Computed values

1. tetragonal BeMgGe2As4 in I-4, tetragonal: perturbation theory (r2SCAN) ε∞ used in AMSET 11.1
2. orthorhombic In2Ba4Te2Se5 in Imm2, orthorhombic, temperature: 600, bands: hse06, carriers: electrons, doping: 19: perturbation theory (r2SCAN) ε∞ used in AMSET 4.7
3. Cu2InAlS4 in I-4: perturbation theory (r2SCAN) ε∞ used in AMSET 6.9
4. orthorhombic NbCuK2S4 in Fddd, orthorhombic: perturbation theory (r2SCAN) ε∞ used in AMSET 4.4
5. cubic IrSbTe in P2_13, cubic, temperature: 600, bands: hse06, carriers: holes, doping: 19: perturbation theory (r2SCAN) ε∞ used in AMSET 17.8
6. tetragonal LaRbS4 in P4/nbm, tetragonal: perturbation theory (r2SCAN) ε∞ used in AMSET 5.0
7. cubic Na3TeF in Pm-3m, cubic: perturbation theory (r2SCAN) ε∞ used in AMSET 3.7
8. trigonal BiNaGeTe3 in P3m1, trigonal: perturbation theory (r2SCAN) ε∞ used in AMSET 17.5
9. orthorhombic Pb3CaTe4 in Cmmm, orthorhombic: perturbation theory (r2SCAN) ε∞ used in AMSET 15.4
10. tetragonal GaBe2AgTe4 in I-42m, tetragonal: perturbation theory (r2SCAN) ε∞ used in AMSET 8.3
11. rhombohedral HgMgTeSe in R3m, rhombohedral: perturbation theory (r2SCAN) ε∞ used in AMSET 7.7
12. rhombohedral Sn3Rh2S3 in R-3, rhombohedral: perturbation theory (r2SCAN) ε∞ used in AMSET 14.5
13. monoclinic ZrO2: perturbation theory (r2SCAN) ε∞ used in AMSET 4.9
14. monoclinic GaBiSe3 in P2_1/m, monoclinic: perturbation theory (r2SCAN) ε∞ used in AMSET 8.5
15. monoclinic SnSe5 in C2/m, monoclinic: perturbation theory (r2SCAN) ε∞ used in AMSET 14.9
16. orthorhombic NaKTe in Pnma, orthorhombic: perturbation theory (r2SCAN) ε∞ used in AMSET 4.0
17. hexagonal Bi2Ge3O9 in P6_3/m, hexagonal: perturbation theory (r2SCAN) ε∞ used in AMSET 3.7
18. tetragonal Cu4GeO4 in P4_2/n, tetragonal: perturbation theory (r2SCAN) ε∞ used in AMSET 6.5
19. Cd2Zn2TeSe3 in C2: perturbation theory (r2SCAN) ε∞ used in AMSET 6.9
20. MgZn3Te4 in I-42m: perturbation theory (r2SCAN) ε∞ used in AMSET 7.0
21. cubic Be3ZnTe4 in P-43m, cubic: perturbation theory (r2SCAN) ε∞ used in AMSET 7.1
22. MgCd2O3 in Cmc21: perturbation theory (r2SCAN) ε∞ used in AMSET 4.3
23. Y2SeS2 in Immm: perturbation theory (r2SCAN) ε∞ used in AMSET 5.7
24. tetragonal SnMgCu2Te4 in I-42m, tetragonal: perturbation theory (r2SCAN) ε∞ used in AMSET 11.9